Er-substituted wurtzite GaN (25% cation-site substitution), stress-free, one quasi-random Ga36Er12N48 cell | DFT (PBEsol) (remark: the same calculation in HSE06 missed its lab check; 4f levels left out) | calculated energy gap (counting any defect levels) 1.9 eV
perovskite SrTiO3 with 2 Ba for Sr in 8 formula units, one quasi-random cell, stress-free, space group Cm | HSE06 on r²SCAN+rVV10 geometries (remark: not checked against measurements) | calculated energy gap 3.5 eV